[ωB97M-V//ωB97X-D3(BJ)] gaseous Mn(CF3)(CO)5, name: pentacarbonyl(trifluoromethyl)manganese (remark: not checked against measurements; the double hybrid and the other functionals disagree): vertical ionization potential = 9.08 eV
[HSE] 4H-SiC [P63mc], Si on C's site next to interstitial F, 4H polytype, charge 0, spin 1/2, on the hexagonal site of C, about Cs symmetry, nucleus: F with 4 Si at 1.90 to 2.07 Å, part of the defect, 1.9 Å from the atom with the most spin (remark: this charge is never the stable one; in a test radical the isotropic part was over 25% off the all-electron value): smallest-magnitude principal value of the ¹⁹F hyperfine tensor = 207 MHz, middle-magnitude ¹⁹F HFC tensor principal component = 209 MHz, principal fluorine-19 hyperfine coupling of greatest magnitude = 635 MHz, A_FC^core(¹⁹F) = -98.9 MHz
[optB88-vdW//rev-vdW-DF2] Al(CH3)2 adsorbed on Al/Ni-terminated NiAl(110) precovered with 2.4 dmap per nm², 1.64 nm² cell, dmap: 1-dimethylamino-2-propoxide (remark: the same calculation in rev-vdW-DF2 missed its lab check on clean surfaces; the layer rearranges into a higher form than its reference, and a lower one may exist; the layer has a lower arrangement that the search missed; the clean surface's cell may differ in width): change in adsorption energy relative to the clean surface (positive = weaker binding) = 0.08 eV
[RPBE//r2SCAN+rVV10] (100)-oriented HfF₄ surface, reaction Hf* + 4 F* + 4 CF3COOH(g) → Hf vacancy + Hf(CF3COO)4(g) + 4 HF(g) at a top Hf atom (originally bonded to 6 F), in-plane supercell area: 1.52 nm2 (remark: r2SCAN+rVV10 missed its lab check on which materials etch): total reaction energy per atom removed = 2.54 eV
[ωB97M-V/SMD//B3LYP-D4] Si–O bond cleavage in the borosilicate glass cluster model Si(OH)₃–OB(OH)₃⁻ by aqueous H₂PO₄⁻, plus 3 explicit H2O, etchant conc. 1 M, proceeding associatively (remark: this method missed its lab check; the change with temperature is unreliable; continuum solvation is poor at so high a charge): maximum Gibbs energy rise from the reactants or any minimum to a later transition state at 80 °C = 59.1 kJ/mol, log10(k_Eyring/s⁻¹) per bond at 80 °C with 1 mol/L etchant = 4.1, maximum Gibbs energy rise from the reactants or any minimum to a later transition state at 160 °C = 77.2 kJ/mol, log10(k_Eyring/s⁻¹) per bond at 160 °C with 1 mol/L etchant = 3.6
[r2SCAN+rVV10 on rescaled PBEsol geometries] Ni [#225], (221) facet, stepped surface with (111) terraces, unreconstructed (remark: not checked against measurements): surface energy σ = 2.71 J/m2; vs measured: Ni (Fm-3m): mean surface energy 1.9 J/m² (at high temperature, weighted wire creep)
[DD-PBE0 on HSE06 geometries] wurtzite ZnO, Cu–N complex (Cu_Zn–N_O), charge -1, spin 1/2, about C3v symmetry, nucleus: Zn with 4 O at 1.95 to 1.98 Å, 3.25 Å from the atom with the most spin, mean of 3 alike: quadrupole coupling constant of ⁶⁷Zn = -2.91 MHz, Voronoi spin population of the atom = 0.002 electrons
[r2SCAN with half a core hole] low-density a-InGaZnO₄ (ρ = 4.75 g/cm³), O atom (neighbours Ga at 1.82 Å (which has 4 O), Zn at 1.88 Å (3 O), In at 2.54 Å (4 O); 3.37 Å from the defect) at an O vacancy (charge 0; the missing O was bonded to 2 In and 1 Ga; nearest metals In at 1.5 Å, Ga at 1.9 Å, Zn at 3.0 Å, In at 3.1 Å and Ga at 3.4 Å) (remark: such values missed their lab check; a learned potential made the glass; includes a lasting rearrangement of the glass): defect-induced shift of the same atom's O K-edge onset = -0.71 eV, O K-edge NEXAFS centroid shift referenced to the same atom without the defect = -0.07 eV
[LC-ωPBE-D3(BJ)/SMD//B3LYP-D4] aqueous oxidation of the Si-Sb bond of Si(OH)3-SbH2 (a cluster model of antimony-doped silicon) by HO2⁻, extra explicit H2O: 3, etchant: 1 mol/L, reaction type: multistep oxidation (remark: this method missed its lab check): relative Gibbs energy of the pre-reactive complex (25 °C, separated reactants as zero) = -16.3 kJ/mol, ΔG‡(TS1) vs. separated reactants (Si–O formation, 25 °C) = 25.7 kJ/mol, relative Gibbs energy of the intermediate adduct (25 °C, separated reactants taken as zero) = 7.7 kJ/mol, TS2 free energy at 25 °C referenced to infinitely separated reactants (Sb-O bond making, Si-Sb and O-O bond breaking, H transfer) = 27.1 kJ/mol, G(product complex) − G(separated reactants) at 25 °C = -437.3 kJ/mol
[r2SCAN+rVV10] adsorbate-free Mo (110) facet, O atom (bonded to C, and to 2 Mo of the surface; one of 2 alike) of intact adsorbed dicobalt hexacarbonyl tert-butylacetylene, θ = 0.65 nm⁻² (remark: partly dissociated, with a bond stretched by over 18%): length of the O–C bond = 1.33 Å, shortest adsorbate–surface O–Mo distance = 2.17 Å, largest O(adsorbate)–Mo(surface) bond distance = 2.28 Å, height relative to the topmost heavy atom of the surface before adsorption = 1.8 Å
[HSE06-D3(BJ)//r2SCAN+rVV10] otherwise adsorbate-free Ge(001)-(2×1), reaction GaCH3* → Ga* + CH3* (decomposition of an adsorbed fragment; the group's CH3 moves to a surface Ge atom that is three or more bonds from its site) bridging neighbouring atoms of two dimers in one row (Ge and Ge), 2.56 nm² simulation cell (remark: not checked against measurements): reaction energy = -0.28 eV, reaction energy to the product at the most stable site found = -0.80 eV
[HSE] wurtzite AlN, Ca–Ti complex (Ca_Al–Ti_Al), -1 charge state, S = 1/2, symmetry close to Cs: total net spin on aluminum atoms = 0.05 electrons, total net spin on calcium atoms = 0.00 electrons, total net spin on nitrogen atoms = 0.07 electrons, total net spin on titanium atoms = 0.87 electrons
[B2GP-PLYP-D3(BJ)//ωB97X-D3(BJ)] the gas-phase dissociative ionization e⁻ + W(CO)4(NMe3) → W(CO)3(NMe3) + CO⁺ + 2 e⁻ (remark: not checked against measurements): reaction threshold energy from thermochemistry at 0 K = 15.91 eV
[RPBE//r2SCAN+rVV10] clean RuO₂(110) surface, etch step *OH + *OH → *O + H2O(g) (H2O forming from OH and a neighbouring OH; once the site has reacted with 2 HCl), in-plane supercell area: 1.18 nm2 (remark: not checked against measurements; a better way to the gas may need less; its electronic state is in doubt; r2SCAN+rVV10's magnetism here may be an artefact): desorption energy (E_des) of the gas-phase product = 1.17 eV
[ωB97X-D3(BJ)] gas-phase reaction of AlH(CH₃)₂ with CH₃C(O)OH to form Al(CH₃C(O)O)(CH₃)₂ by proton transfer and H₂ elimination: entropy of reaction at 298 K and 1 bar = -67.9 J/(mol K), reaction zero-point energy change ΔE_ZPE = -13.6 kJ/mol
[PW6B95-D3(BJ)//ωB97X-D3(BJ)] gas-phase silylation Pt(CH₃)₂(cod) + SiHCl₃ → Pt(SiCl₃)(CH₃)(cod) + CH₄, cod: 1,5-cyclooctadiene (remark: not checked against measurements): enthalpy change at 298 K from the separated reactants to the singlet activated complex of step 1 of 2 = 55.7 kJ/mol
[GGA-PBEsol] clean (010) surface of the β polymorph of Ga₂O₃, band of the umbrella of CH3 bonded to N (mixed with the antisymmetric deformation of CH3 bonded to Si; 2 modes per cell) at the reacting site after the step SiMe3(NMe2) → SiMe3* + NMe2*, slab model with a cell area of 1.4 nm² (remark: not checked against measurements; the product may have lower forms; rough, from few k-points): in-plane infrared intensity I_x + I_y per cell = 6.1 km/mol
[r2SCAN+rVV10//rev-vdW-DF2] the reaction Si3H8* → SiH3SiHSiH3* + H* on Si-terminated PtSi(011) (axes b < a < c) precovered with 5.1 F per nm², 1.58 nm² cell (remark: the same calculation in rev-vdW-DF2 missed its lab check on clean surfaces' barriers): reverse activation barrier from the separately adsorbed products = 0.44 eV
[HSE06 on r2SCAN geometries] amorphous In-Zn mixed oxide with a molar In-to-Zn ratio of 1:5, O atom (bonded to 1 In and 2 Zn; 3.12 Å from the defect) at an O vacancy holding one H (charge +1; as H on metal; the missing O was bonded to 1 In and 3 Zn; nearest metals In at 2.0 Å, Zn at 2.1 Å, Zn at 2.3 Å, Zn at 3.1 Å and Zn at 3.2 Å) (remark: such values missed their lab check; a learned potential made the glass): electric quadrupole coupling constant C_Q of the O-17 nucleus = 4.40 MHz
[r2SCAN+rVV10//rev-vdW-DF2] Ru(cyclo[CH2CHCHCHCHCH]) adsorbed on Ru(0001) precovered with 3.9 CO per nm², periodic surface cell of 1.02 square nanometres (remark: the same calculation in rev-vdW-DF2 missed its lab check on clean surfaces): E_form (ref. Ru(s), CH₄(g), H₂(g)) = 6.44 eV
[r²SCAN] monoclinic HfO₂, C–W complex (C_O–W_Hf), charge +2, on the O site with 3 Hf at 2.04 to 2.14 Å, atom: W with 1 C at 1.88 Å and 6 O at 1.99 to 2.14 Å, part of the defect: W Bader charge q (ground state) = 2.52 e
[harmonic transition-state theory on RPBE//rev-vdW-DF2] scission of surface-bound SiI₂(CH₃)₂ into surface-bound SiI₂CH₃ and CH₃ on Cu(111) (remark: the path may rise further; only an estimate, as no saddle converged; further bonds break past the saddle): log10 γ at 300 °C, γ = reaction probability per gas-surface collision = -20.4
[GGA-PBEsol] S-doped monoclinic HfO₂ (P21/c) with S on 3.12% of anion sites, Hf₃₂O₆₂S₂ supercell, cell shape and volume relaxed to zero stress (remark: not checked against measurements): direction-averaged optical permittivity = 5.22
[r2SCAN ΔSCF on HSE06 geometries] a-Al₂O₃/a-InGaZn₄O₇ stack, In atom (bonded to 5 O at 2.05 to 2.15 Å; 2.3 Å from the defect's centre; 2.1 Å into the amorphous InGaZn4O7 from the interface) at an O vacancy (charge +2; 1.4 Å into the amorphous InGaZn4O7 from the interface) in a stack (remark: atoms' shifts narrowly missed their lab check; one small model of the interface): In 3d BE shift (reference: mean peak position inside the amorphous InGaZn₄O₇, defect absent) = 0.38 eV
[r²SCAN] zinc-blende GaP [#216], N–vacancy complex (N_P–V_P), q = +3, point group Cs: length of the shortest N–Ga bond at the defect center in a supercell of 64 lattice sites with single-k-point sampling = 1.952 Å, total magnetic moment (spin contribution) = 0 Bohr magnetons
[TASK on r2SCAN geometries] InN (space group P63mc) with 2.78% Sn occupancy of the In sites (8.9×10²⁰ Sn atoms per cm³), neutral dopants on a regular lattice, r2SCAN cell of the dopant-free crystal, SOC off (remark: the same calculation in HSE06 missed its lab check): Fermi energy measured from the top of the valence band = 2.052 eV, doping-induced increase in optical bandgap = 1.630 eV, electron optical mass = 0.391 m0, Drude plasma frequency = 1.77 eV
[ωB97M-V/SMD//B3LYP-D4] Si-O bond breaking by acid hydrolysis (H₃O⁺, aqueous) in the Si(CH₃)(OH)₂-OSiH₃ cluster model of a low-dielectric-constant organosilicate, associative path, 1 extra explicit water, 1 M etchant (remark: this method missed its lab check; with so few waters the separated reactants lie too high, so the etchant seems too reactive): relative Gibbs energy of the pre-reactive complex (25 °C, separated reactants as zero) = 21.5 kJ/mol, G(TS1) − G(separated reactants) for Si–O bond formation with H transfer at 25 °C = 74.2 kJ/mol, relative Gibbs energy of the intermediate adduct (25 °C, separated reactants taken as zero) = 74.0 kJ/mol, Gibbs energy of the Si–O cleavage/H-transfer transition state TS2 at 25 °C relative to the reactants at infinite separation = 77.6 kJ/mol, G(product complex) − G(separated reactants) at 25 °C = 43.9 kJ/mol
[r²SCAN] cubic perovskite TiSrO₃, Rh substitutional on Sr (Rh_Sr): rhodium Bader net charge at a total defect charge of +3 = 1.67 e, rhodium Bader net charge at a total defect charge of +2 = 1.56 e, rhodium Bader net charge at a total defect charge of +1 = 1.29 e, rhodium Bader net charge at a total defect charge of 0 = 1.02 e, rhodium Bader net charge at a total defect charge of -1 = 0.55 e
[PBEsol ΔSCF on r2SCAN+rVV10 geometries] hydroxylated α-Al2O3(0001), with 5.1 terminal OH and 5.1 bridging OH per nm², Zr atom (in C9H17N2Zr; bonded to 2 N and 5 C, and to O of the surface) of the adsorbed product of the step O-H* + ZrCp(NMe2)3 → O-Zr(C5H5)(NMe2)2* + HNMe2, coverage 0.73 per nm² (remark: not checked against measurements; the product may have lower forms; less sure for a transition metal in a compound): Zr 3d5/2 chemical shift relative to Zr bonded to 3 N and 5 C in gaseous cyclopentadienyltris(dimethylamido)zirconium = 1.35 eV
[HSE06 on r2SCAN geometries] amorphous In-Zn mixed oxide with a molar In-to-Zn ratio of 5:1, O atom (neighbours In at 2.09 Å (which has 5 O), In at 2.12 Å (5 O), In at 2.24 Å (6 O), In at 2.50 Å (5 O); 2.54 Å from the defect) at interstitial H (charge -1; as H on metal; nearest metals In at 1.8 Å, In at 2.2 Å, In at 2.8 Å, In at 3.0 Å and In at 3.3 Å) (remark: such values missed their lab check; a learned potential made the glass; the structure isn't a minimum in HSE06; usually not the lowest form at this charge; the sign means little, as η is near 1): electric quadrupole coupling constant C_Q of the O-17 nucleus = -3.61 MHz, asymmetry parameter η of the electric field gradient tensor = 0.94
[HSE06 on r2SCAN geometries] GaAs [F-43m], Mg on Ga's site at the Ga core of the Frank partial of vacancy type, Burgers vector 1/3⟨111⟩, line along ⟨110⟩, fault plane (111), lowest core structure found, one defect per 16.0 Å of line (remark: the same calculation in r2SCAN missed its lab check in Si; includes the potential of a charged line, which depends on the cell): defect–dislocation binding energy for q = -1, positive for attraction = 0.68 eV
[r2SCAN+rVV10 on rev-vdW-DF2 geometries] clean rutile TiO₂ (110) surface, ordered monolayer of the carboxylic acid C7H5F9O2 (R-COOH → RCOO* + H*, R = 1H,1H,2H,2H-perfluorohexyl, H* on a surface anion) (remark: this kind of calculation missed its lab check; sensitive to the slab's thickness; at one density or more, protons moved, so the layer isn't quite the equation's product): SAM packing density with the lowest energy per adsorbate (2.09 vs 2.61 vs 3.49) = 2.09 molecules/nm²